formula & symmetry & system & theory & remark & result \\
\hline
C2H4O2N2 & P21/c & - & DFT-HSE06 & - & theoretical least direct gap 3.28 eV \\
InSiS$_{3}$ & P$\bar{3}$1m, No. 162 & - & G0W0 with spin-orbit coupling & - & theoretical band gap 2.57 eV \\
A15 Nb3Sn & Pm-3n & (111) surface & DFT-r2SCAN & - & surface energy 2.06 J/m2 \\
Sc$_{4}$ZrN$_{5}$ & Immm, No. 71 & interstitial O & DFT-r2SCAN & - & binding energy of one added O atom 0.05 eV; volume that one added O atom takes up 12.4 Å³; change of the cell's net moment with one O atom added 0.00 μB \\
Be$_{2}$Ge$_{2}$As$_{3}$P & C2, No. 5 & - & r2SCAN+rVV10 & - & shear modulus 62 GPa; Young's modulus 148 GPa \\
La36WMo5O72 & P-1 & - & DFT-HSE06 & - & theoretical band gap with spin-orbit coupling 3.70 eV \\
Pd5TlSe & P4/mmm & - & DFT-r2SCAN & - & formation energy -0.26 eV/atom \\
SrAlSiN$_{3}$ & P2$_{1}$, No. 4 & - & r2SCAN+rVV10 & - & volume 12.2 Å³/atom \\
VAu$_{4}$ & I4/m, No. 87 & - & DFT-r2SCAN & - & elongation of the equilibrium shape 1.024; flatness of the equilibrium shape 1; mean surface energy of the equilibrium shape 1.13 J/m²; formation energy of a 5 nm particle 0.065 eV per atom; sphericity of the equilibrium shape 0.93 \\
LaBN$_{2}$ & P$\bar{1}$, No. 2 & (1 $\bar{1}$ 0) surface plane & r2SCAN+rVV10 & about 0.4 eV less on a face of like energy & semilocal electron affinity 1.89 eV; semilocal ionisation energy 4.30 eV \\
Ti$_{2}$B$_{3}$ & Cmcm, No. 63 & (0 1 0) surface plane & DFT-r2SCAN & - & surface energy 2.47 J/m2 \\
C6O2F4 & P21/c & - & r2SCAN+rVV10 & - & shear modulus 6 GPa; Young's modulus 15 GPa \\